AlN [P6₃mc], ordered alloy with yttrium at a site fraction x = 1/8 on the aluminum sublattice, wurtzite structure, neutral Al7YN8 cell of symmetry P3m1, in tension along [0001], other stresses relaxed; PBEsol; true axial stress σ_t under 13% tensile strain 29.4 GPa; true axial stress σ_t under 13.4% tensile strain 29.6 GPa; true axial stress σ_t under 13.8% tensile strain 29.7 GPa; true axial stress σ_t under 14.1% tensile strain 29.8 GPa